formula, symmetry, system, method, density of states within about 0.4 eV of the Fermi energy [states/eV per atom]
intermetallic Co2NiIr2Al5, P-1, "ordered, space group P-1", SOGGA11, 0.438